Computed values

crystal  symmetry  theory  remark  result
MgPt3  Pm-3m  r²SCAN  metallic, and in good metals electrons carry most of the heat  electronic thermal conductivity by Wiedemann Franz at 300 K 56 W/(m K); bulk over shear modulus 2.39; longitudinal sound speed 4.38 km/s; transverse sound speed 2.27 km/s; mean sound speed 2.54 km/s; Debye temperature 305 K; minimum lattice thermal conductivity 0.81 W/(m K)
TiV2Mn3  P4/mmm  r²SCAN  metallic, and in good metals electrons carry most of the heat  bulk over shear modulus 0.74; longitudinal sound speed 4.98 km/s; transverse sound speed 3.46 km/s; mean sound speed 3.76 km/s; Debye temperature 473 K; minimum lattice thermal conductivity 1.2 W/(m K)
Ba6Pd2Cu  C2/m  r2SCAN+rVV10  -  elastic constant (C11) 17.1 GPa; elastic constant (C12) 10.6 GPa; elastic constant (C13) 9.3 GPa; elastic constant (C22) 26.3 GPa; elastic constant (C23) 8.2 GPa; elastic constant (C33) 20.8 GPa
ZrGe  Fm-3m  r²SCAN  -  nearest neighbours (Zr–Ge) 2.74 Å
Rb2KMoO4  C2  r2SCAN+U  -  energy above hull 18 meV/atom; density 3.79 g/cm³
C14H16N2O6Zn  P21/c  r2SCAN+rVV10  -  elastic constant (C44) 10.1 GPa; elastic constant (C55) 13.8 GPa; elastic constant (C66) 9.4 GPa; elastic constant (C15) 14.5 GPa; elastic constant (C25) 4.4 GPa; elastic constant (C35) 8.1 GPa
Pb(PF6)Br  P1  r²SCAN  -  electron mass (at 3° from [1−10]) 0.72 m_e; electron mass (at 4° from [110]) 1.1 m_e; electron mass (at 4° from the normal to the ab plane) 12 m_e
PrDyS3  Pnma  HSE06  4f levels left out  theoretical least direct gap 1.49 eV
MnNiZn2  Fm-3m  r²SCAN  -  states at the Fermi level 0.36 per eV per atom
Mg2IrAl  P63/mmc  r²SCAN  -  absorption of a small sphere in water (400 to 700 nm) 17 μm²/μm³; absorption of a small sphere in water (700 to 1350 nm) 9.9 μm²/μm³
Y12Cu6In  Im-3  r²SCAN  -  electrons per atom (filled shells, In 5p) 2.9; band centre from the Fermi level (filled shells, In 5p) -1.59 eV
NiGeTe  Pmn21  r²SCAN  -  interband ε2 (0.5 eV) 17; interband ε2 (0.75 eV) 17; interband ε2 (1 eV) 20; interband ε2 (1.25 eV) 33; interband ε2 (1.5 eV) 32; interband ε2 (2 eV) 34
K2BaPa2O7  I4/mmm  r²SCAN  -  mean Bader charge (K) 0.86 e; mean Bader charge (Ba) 1.60 e; mean Bader charge (Pa) 2.91 e; mean Bader charge (O) -1.31 e
Sr5CaZn6  Cmmm  r²SCAN  -  nearest neighbours (Ca–Zn) 3.24 Å; nearest neighbours (Sr–Zn) 3.27 Å
Hf(AsO4)F  C2/m  r2SCAN shifted to the HSE06 gap  -  onset of direct absorption at 1 per μm 6.98 eV; theoretical onset above band gap 0.18 eV; onset of direct absorption at 10 per μm 7.36 eV; direct absorption at 589 nm 0.00 per μm; efficiency of an ideal solar cell 0.5 μm thick by direct absorption 0.0 %
ScZrPt4Ga2  P-6m2  r²SCAN  -  colour CIELAB (L*) 69; colour CIELAB (a*) 8; colour CIELAB (b*) -8; colour CIELAB (C*) 11